At the r²SCAN with half a core hole level, an O atom (neighbours Zn at 2.05 Å (which has 5 O), In at 2.09 Å (6 O), Zn at 2.10 Å (5 O), In at 2.13 Å (6 O)) in amorphous In-Zn mixed oxide with a molar In-to-Zn ratio of 2:1 (non-defective cell, melt-quench realization 1, spectrum broadened by 1 eV, photon energies calibrated using the experimental ZnO peak) (remark: such values missed their lab check; a learned potential made the glass) shows an E<sub>onset</sub> (O K-edge, σ = 0.25 Mb) of 531.59 eV, a centre of gravity of the oxygen K-edge X-ray absorption spectrum over 528–548 eV of 538.56 eV, a X-ray absorption peak energy E<sub>p</sub> (O K edge, 1st of 4 peaks) of 533.5 eV, an E<sub>peak</sub> (O K-edge XAS, 2nd of 4 peaks) of 536.4 eV, an O K-edge photoabsorption peak location (no. 3 of 4) of 539.6 eV and an E<sub>peak</sub> (O K-edge XAS, peak 4 of 4) of 541.7 eV.
According to ωB97M-V//ωB97X-D3(BJ), the gas-phase protolysis Ir(acac)(CO)2 + CH3CH(CH3)OH → Ir(CH3CH(CH3)O)(CO)2 + Hacac (Hacac: acetylacetone (enol), acac: acetylacetonate) (remark: this method missed its lab check on transition metals' reaction enthalpies) has a reaction enthalpy ΔH<sub>r</sub> (298 K) of 142.7 kJ mol⁻¹, a reaction free energy ΔG at 100 °C and 1 bar of 131.0 kJ mol⁻¹, a reaction free energy ΔG at 200 °C and 1 bar of 128.3 kJ mol⁻¹, a reaction free energy ΔG at 300 °C and 1 bar of 125.7 kJ mol⁻¹ and a reaction free energy ΔG at 400 °C and 1 bar of 123.3 kJ mol⁻¹.
At the HSE06-D3(BJ)//r²SCAN+rVV10 level, the reaction Sc* + CO(g) → Sc(CO)* at a top Sc atom (originally bonded to 6 F) on ScF3(100) at its sixfold site (1.62 nm² cell) (remark: not checked against measurements; a state may be metastable) shows a reaction energy for uptake of the ligand of -0.21 eV.
At the binary-encounter-Bethe (BEB) theory on G0W0 levels//ωB97X-D3(BJ) level, gaseous GeCl2(OMe) (name: dichloro(methoxo)germanium) (remark: not checked against measurements) shows an electron energy at the peak of the ionisation cross section of 72 eV.
According to r²SCAN ΔSCF on r²SCAN+rVV10 geometries, a surface In atom (bonded to 3 As, and to F of the adsorbate; 0.4 Å below the adsorbate-free surface's top heavy atom) beside reacted NF3 (split into F2N (on As) and F (on Ga and In)) on bare In<sub>0.5</sub>Ga<sub>0.5</sub>As(110) surface (adsorbed at an areal density of 0.69/nm²) (remark: its lab check passed, but had no case like this; the alloy is an ordered stand-in; other products may be lower) has an In 3d5/2 chemical shift referenced to the substrate's own In 3d5/2 line of 0.33 eV, an initial-state In 3d5/2 chemical shift referenced to the substrate signal of 0.04 eV and a final-state contribution to the In 3d5/2 core-level shift relative to the substrate peak of 0.29 eV.
According to PBE0-D3(BJ)/SMD//B3LYP-D4 with no outer waters, the aqueous-phase complex formation equilibrium [Co(H<sub>2</sub>O)<sub>6</sub>]³⁺ + C<sub>6</sub>H<sub>4</sub>N<sub>3</sub>⁻ ⇄ [Co(C<sub>6</sub>H<sub>5</sub>N<sub>3</sub>)(OH)(H<sub>2</sub>O)<sub>4</sub>]²⁺ + H<sub>2</sub>O (ligand, in any protonation state: benzotriazole) (remark: the same calculation in ωB97M-V/SMD missed its lab check; the method's mean absolute error on like measurements is 10.0 log units) has a log K for binding at 25 °C of 22.6.
According to HSE06, N<sub>i</sub> in galena (lead sulphide) (Fm-3m, #225) (remark: a lower state may be missing; this method missed its lab check) has a lowest stable charge state q of -1 e.
According to r2SCAN, a vacancy of O next to interstitial H in alpha-quartz SiO2 (P3221) (net spin 0 μB at charge +1 and 1 μB at charge 0) (remark: one charge is never the lowest (negative U); such values missed their lab check) has an energy released on relaxing charge state +1 from the equilibrium geometry of charge state 0 to its own of 2.79 eV.
According to PBEsol, La at the Mo(001)/TiN(001) coincidence interface (one solute per 0.79 nm² of interface, lattice-matched at 8:9 surface cells with a 45° twist, mismatch strain of -0.7% and -0.7% taken up by TiN) (remark: the same calculation in r2SCAN missed its lab check; an idealized interface, with no sites tried inside the TiN) has a ΔW<sub>sep</sub> per solute atom (Rice-Wang), solute on the TiN fracture surface, negative for embrittlement of 1.63 eV.
According to a mean-field microkinetic model on RPBE//rev-vdW-DF2 (worse than guessing on published processes), thermally activated ALD of IrSi using IrH(PF<sub>3</sub>)<sub>4</sub>/SiH<sub>2</sub>Cl<sub>2</sub> cycles on IrSi(011) terminated by silicon (cell edges b < a < c) (doses: 10 Pa for 2 s then 100 Pa for 10 s, with 5 s purges) (remark: this model missed its lab check; growth from the precursor alone may be false; some by-products' volatility is assumed; saturation is unsure, as dense layers rebuild the surface; no growth of IrSi; that may be false, as this functional puts deposition too far uphill; not yet steady) has a net Ir growth per cycle at 300 °C of 0.00 atoms/nm² and a net Si growth per cycle at 300 °C of 0.00 atoms/nm².
According to r2SCAN, a Ga atom (bonded to 5 O at 1.87 to 1.98 Å) (the higher in coupling of 2 such) in amorphous In-Ga mixed oxide with a molar In-to-Ga ratio of 1:2 (pristine structure from quench run 7) (remark: such values missed their lab check; a learned potential made the glass) has a quadrupole interaction constant C_Q of the ⁷¹Ga nucleus of 12.5 MHz and an electric field gradient asymmetry parameter of 0.63.
According to r²SCAN+rVV10, a ferroelectric Pca2_1 ZrO<sub>2</sub>(001) film sandwiched between W(110) electrodes under short-circuit conditions (8 cation planes thick, bcc W strained to fit the film, abrupt single-domain model, polarization counted from cubic fluorite, with 1/2 N added for each outermost cation at its top interface, polarized toward the top interface, at the interface that the polarization points away from) (remark: not checked against measurements) has an interlayer spacing between the last cation layer of the film and the first electrode layer of 2.78 Å, a buckling Δz of the first electrode plane of 0.26 Å, a QTAIM charge per unit area on the closer half of the electrode of 3.07 e/nm², a mean O Bader charge (outermost O sites of the film) of -1.26 e and a maximum height of the film's O atoms above its outermost cation plane of 1.39 Å.
At the optB88-vdW//rev-vdW-DF2 level, CH<sub>3</sub>CHCH<sub>2</sub>* → CH<sub>3</sub>CHCH* + H* on the Al-terminated D0₂₃ ZrAl<sub>3</sub>(110) surface (remark: not checked against measurements) shows an energy of reaction with all species adsorbed separately of 0.14 eV.
At the r2SCAN level, Mo<sub>V</sub> in trigonal divanadium nitride (P-31m, #162) (rich limits from the elemental reference phases or the onset of spontaneous vacancy formation, neglecting secondary compound phases) (remark: not checked against measurements) shows a defect formation energy of dissolved Mo, V-rich chemical potentials, bulk Mo reference of 1.22 eV and a defect formation energy of dissolved Mo, N-rich chemical potentials, bulk Mo reference of -0.42 eV.
According to rev-vdW-DF2, the band of the wag of H bonded to B and Ru (the higher in wavenumber of 2 such; one mode per cell) at the reacting site after the step BH3 → BH2* + H* on bare Ru(0001) surface (1.0 nm² surface cell) (remark: not checked against measurements; the product may have lower forms) has a surface-normal component of the infrared intensity per cell of 0.1 km/mol.
According to HSE06, the (V<sub>Ge</sub>–H<sub>i</sub>) defect complex in α-quartz germanium oxide (charge 0, spin 1/2, about C1 symmetry, nucleus: O with 1 O at 1.45 Å and 1 Ge at 1.81 Å, part of the defect, 2.93 Å from the atom with the most spin) has an isotropic hyperfine interaction with the oxygen-17 nucleus of -0.29 MHz, an anisotropic ¹⁷O hyperfine coupling constant b (A∥ = a + 2b) of -0.55 MHz, a ¹⁷O quadrupolar coupling constant C<sub>Q</sub> of -18.2 MHz, an asymmetry parameter η of 0.60 and a net spin within the atom's Voronoi cell of 0.001 electrons.
At the optB86b-vdW level, a 4-layer stack of GaS in AbbA CaaC AccA CbbC stacking (registry given bottom first, anions in caps) (remark: not checked against measurements; this method probably binds layers somewhat too strongly) shows an interlayer binding energy E<sub>b</sub> per interface of 19.22 meV/Å^2.
At the DD-PBE0 on r²SCAN geometries level, a-SiO<sub>2</sub> of ordinary density, built by bond switching, containing one interstitial Ag atom (charge state 0, averaged over cells) (remark: not checked against measurements; the glass is a bond-switching model; a lower path may be missing) shows an E<sub>m</sub> (10 Å, from lowest-energy site) of 1.02 eV.
According to TASK on r²SCAN+rVV10 geometries, a ferroelectric Pca2_1 Hf<sub>0.5</sub>Zr<sub>0.5</sub>O<sub>2</sub>(111) film sandwiched between Re(0001) electrodes under short-circuit conditions (6 cation monolayers, chemically ordered, hcp Re epitaxially strained to the ferroelectric, atomically sharp interfaces, monodomain, P referenced to the Fm-3m fluorite phase) (remark: the same calculation in HSE06 missed its lab check) has a Schottky barrier for electrons Φ<sub>Bn</sub> (P away from the contact) of 1.98 eV, a Schottky barrier for electrons Φ<sub>Bn</sub> (P toward the contact) of 2.13 eV, a hole Schottky barrier height with polarization pointing away from the interface of 3.33 eV and a Φ<sub>p</sub> (P pointing toward the interface) of 3.19 eV.
According to HSE06//r²SCAN+rVV10, the reaction 1/2 H2(g) → H(surface) on (10-10)-oriented β-phase Si<sub>3</sub>N<sub>4</sub>, starting from a bare surface, with 13.6 adsorbed H per square nanometer (1.32 nm² supercell) (remark: not checked against measurements; a rebuilt layer, which a real surface needn't reach) has a mean energy of reaction for building up this coverage from zero of -0.96 eV and a mean reaction energy between 9.1 nm⁻² and this coverage of 0.29 eV.
At the r²SCAN-D4//ωB97X-D3(BJ) level, the gas-phase dissociative ionization e⁻ + Ni(vtms)(CO)3 → Ni(CO)3 + SiMe3(vinyl)⁺ + 2 e⁻ (vtms: vinyltrimethylsilane) (remark: not checked against measurements; the double hybrid and the other functionals disagree) shows a thermochemical threshold at 0 K of 9.77 eV.
According to r²SCAN+rVV10, the ligand transfer F* + SiFCl3 → Cl* + SiF2Cl2, which hands Cl to a top La atom (originally bonded to 9 F) on LaF3(0001) (1.33 nm² cell) (remark: other bonds change too) has a length of the Cl–La bond formed in the reaction, in the product geometry of 2.92 Å.
At the rev-vdW-DF2 level, Co(CO)<sub>3</sub>(NO) on Co/Si-terminated CoSi<sub>2</sub>(110) (remark: a bond is so stretched that an adsorbate may be little more than its pieces; a ligand is bound by another atom than usual) shows a shortest interfacial Co–Si bond, adsorbate Co to surface Si of 2.25 Å, a shortest bond from adsorbate Co to surface Co of 2.55 Å, a shortest interfacial C–Co bond, adsorbate C to surface Co of 1.89 Å, a shortest interfacial N–Si bond, adsorbate N to surface Si of 1.80 Å, a longest Co-C bond length in the adsorbate of 1.99 Å and a longest C-O bond length in the adsorbate of 1.17 Å.
At the r²SCAN with HSE06 band edges level, Re<sub>Zn</sub> in orthorhombic MgZnO<sub>2</sub> (magnesium zinc oxide) (Pmc2<sub>1</sub>, #26) (ordered alloy) (remark: an unsure finite-size correction) shows a zero-phonon line for hole capture in charge state +2 of 2.09 eV, a relaxation energy for hole capture in charge state +2 of 0.92 eV, an average phonon energy ⟨ħω⟩ for hole trapping at a defect of charge +2 of 69 meV, a lower bound to the Huang-Rhys S factor for hole capture at a centre in charge state +2 of 13.3, a ΔE<sub>b</sub> (classical, nonradiative hole capture, q = +2) of 0.37 eV and an emission FWHM at 300 K for hole capture in charge state +2 of 0.64 eV.